- isolated neutral Mg–In atom pair, lowest-energy electronic solution found, vs. two non-interacting atoms: scalar-relativistic PBE0 (remark: not checked against measurements) interaction energy (0.2 Å apart) 10550.8 eV, interaction energy (0.25 Å apart) 6487.0 eV, interaction energy (0.3 Å apart) 4288.1 eV, interaction energy (0.35 Å apart) 2992.4 eV, interaction energy (0.4 Å apart) 2132.3 eV, interaction energy (0.45 Å apart) 1534.1 eV
- an isolated pair of neutral Fe and Rh atoms, lowest electronic state found, relative to the separate atoms: scalar-relativistic MP2 (remark: not checked against measurements) interaction energy (0.3 Å apart) 7582.6 eV, interaction energy (0.35 Å apart) 5088.9 eV, interaction energy (0.4 Å apart) 3537.3 eV, interaction energy (0.45 Å apart) 2526.6 eV, interaction energy (0.5 Å apart) 1855.2 eV, interaction energy (0.6 Å apart) 1005.4 eV
- isolated neutral Cs–Pt atom pair, lowest-energy electronic solution found, vs. two non-interacting atoms: scalar-relativistic r²SCAN (remark: not checked against measurements; lacks spin-orbit coupling, which matters here) interaction energy (2 Å apart) 0.033 eV, interaction energy (2.2 Å apart) -2.079 eV, interaction energy (2.4 Å apart) -2.665 eV
- isolated neutral Li–Rh atom pair, lowest-energy electronic solution found, vs. two non-interacting atoms: scalar-relativistic r²SCAN (remark: not checked against measurements) interaction energy (0.8 Å apart) 59.27 eV, interaction energy (0.9 Å apart) 35.58 eV, interaction energy (1 Å apart) 21.18 eV, interaction energy (1.1 Å apart) 12.55 eV, interaction energy (1.2 Å apart) 7.452 eV, interaction energy (1.3 Å apart) 4.465 eV
- isolated neutral Li–Mo atom pair, lowest-energy electronic solution found, vs. two non-interacting atoms: scalar-relativistic LDA (remark: not checked against measurements) interaction energy (0.8 Å apart) 64.46 eV, interaction energy (0.9 Å apart) 40.46 eV, interaction energy (1 Å apart) 25.38 eV, interaction energy (1.1 Å apart) 15.99 eV, interaction energy (1.2 Å apart) 10.26 eV, interaction energy (1.3 Å apart) 6.812 eV
- an isolated pair of neutral Rb and Ru atoms, lowest electronic state found, relative to the separate atoms: scalar-relativistic PBE0 (remark: not checked against measurements) interaction energy (0.7 Å apart) 795.3 eV, interaction energy (0.8 Å apart) 493.5 eV, interaction energy (0.9 Å apart) 306.6 eV, interaction energy (1 Å apart) 190.4 eV, interaction energy (1.1 Å apart) 119.7 eV, interaction energy (1.2 Å apart) 75.93 eV
- an isolated pair of neutral As and Cd atoms, lowest electronic state found, relative to the separate atoms: scalar-relativistic LDA (remark: not checked against measurements) interaction energy (0.3 Å apart) 9649.1 eV, interaction energy (0.35 Å apart) 6476.7 eV, interaction energy (0.4 Å apart) 4566.8 eV, interaction energy (0.45 Å apart) 3248.8 eV, interaction energy (0.5 Å apart) 2311.3 eV, interaction energy (0.6 Å apart) 1262.4 eV
- isolated neutral Nb–Au atom pair, lowest-energy electronic solution found, vs. two non-interacting atoms: scalar-relativistic CCSD(T) (remark: not checked against measurements) interaction energy (1.3 Å apart) 63.86 eV, interaction energy (1.4 Å apart) 40.47 eV, interaction energy (1.5 Å apart) 25.48 eV, interaction energy (1.6 Å apart) 15.75 eV, interaction energy (1.8 Å apart) 5.047 eV, interaction energy (2 Å apart) 0.240 eV
- isolated neutral Ca–Re atom pair, lowest-energy electronic solution found, vs. two non-interacting atoms: scalar-relativistic Hartree-Fock (remark: not checked against measurements; lacks spin-orbit coupling, which matters here) interaction energy (1 Å apart) 147.8 eV, interaction energy (1.1 Å apart) 95.91 eV, interaction energy (1.2 Å apart) 63.87 eV, interaction energy (1.3 Å apart) 42.89 eV, interaction energy (1.4 Å apart) 29.15 eV, interaction energy (1.5 Å apart) 20.26 eV
- an isolated pair of neutral Ar and Ga atoms, lowest electronic state found, relative to the separate atoms: scalar-relativistic PBE0 (remark: not checked against measurements) interaction energy (1.8 Å apart) 4.516 eV, interaction energy (2 Å apart) 2.298 eV, interaction energy (2.2 Å apart) 1.180 eV, interaction energy (2.4 Å apart) 0.598 eV, interaction energy (2.6 Å apart) 0.292 eV, interaction energy (2.8 Å apart) 0.133 eV
- an isolated pair of neutral Ti and Hf atoms, lowest electronic state found, relative to the separate atoms: scalar-relativistic LDA (remark: not checked against measurements) interaction energy (0.7 Å apart) 613.9 eV, interaction energy (0.8 Å apart) 354.2 eV, interaction energy (0.9 Å apart) 207.1 eV
- isolated neutral N–Sn atom pair, lowest-energy electronic solution found, vs. two non-interacting atoms: scalar-relativistic PBE0 (remark: not checked against measurements) interaction energy (0.45 Å apart) 990.5 eV, interaction energy (0.5 Å apart) 733.7 eV, interaction energy (0.6 Å apart) 410.3 eV, interaction energy (0.7 Å apart) 239.7 eV, interaction energy (0.8 Å apart) 145.7 eV, interaction energy (0.9 Å apart) 91.23 eV
- isolated neutral O–Pb atom pair, lowest-energy electronic solution found, vs. two non-interacting atoms: scalar-relativistic CCSD(T) (remark: not checked against measurements; lacks spin-orbit coupling, which matters here) interaction energy (1.5 Å apart) 0.768 eV, interaction energy (1.6 Å apart) -2.302 eV, interaction energy (1.8 Å apart) -4.818 eV
- isolated neutral S–Zn atom pair, lowest-energy electronic solution found, vs. two non-interacting atoms: scalar-relativistic LDA (remark: not checked against measurements) interaction energy (1.8 Å apart) -1.738 eV, interaction energy (2 Å apart) -2.294 eV
- isolated neutral H–Lu atom pair, lowest-energy electronic solution found, vs. two non-interacting atoms: scalar-relativistic MP2 (remark: not checked against measurements) interaction energy (0.3 Å apart) 484.2 eV, interaction energy (0.35 Å apart) 330.0 eV, interaction energy (0.4 Å apart) 233.3 eV, interaction energy (0.45 Å apart) 168.9 eV, interaction energy (0.5 Å apart) 124.1 eV, interaction energy (0.6 Å apart) 69.33 eV
- an isolated pair of neutral Ti and Ge atoms, lowest electronic state found, relative to the separate atoms: scalar-relativistic Hartree-Fock (remark: not checked against measurements) interaction energy (0.6 Å apart) 662.6 eV, interaction energy (0.7 Å apart) 396.2 eV, interaction energy (0.8 Å apart) 252.9 eV, interaction energy (0.9 Å apart) 165.5 eV, interaction energy (1 Å apart) 108.1 eV, interaction energy (1.1 Å apart) 70.86 eV